{"formula": "CaAl2SiO6", "sg": "Cc", "xc": "DFT-HSE06", "calculated smallest direct gap [eV]": 6.726}
{"formula": "beta′-TaRu", "xc": "PBEsol+DMFT", "largest long-lived d-shell local moment in the paramagnetic state [Bohr magnetons]": 0.098, "highest instantaneous on-site magnetic moment of the d electrons [Bohr magnetons]": 1.500, "mass enhancement m*/m": 1.079}
{"formula": "PtAgCuAl", "sg": "Pmmm", "case": "-0.8% biaxial strain in the (001) plane", "xc": "WC", "near-Fermi-level density of states (DOS, window half-width ≈ 0.2 eV) [states/eV per atom]": 0.361, "average Fermi velocity [10⁵ m/s]": 7.291}
{"formula": "Na3PSe4", "sg": "Pmn2_1", "xc": "PBEsol+D3(BJ)", "remark": "doubtful: it includes the strain energy of another functional's geometry", "formation energy from the elements [eV/atom]": -0.64}